Calculated properties

Compound; System; Theory; Remark; Thermodynamic charge-state transition energy (+2/+1) measured from the valence band top of amorphous InGaZn4O7 [eV]
O vacancy decorated with NH near the interface of amorphous Al2O3 on amorphous InGaZn4O7; within non-crystalline Al2O3, 0.1 Å from interface no. 1; DFT-r2SCAN; "one site in one model; a metastable level in HSE06; the passivant doesn't stay bonded at the defect; includes a wider rearrangement of the stack; the same calculation in HSE06 missed its lab check"; 0.87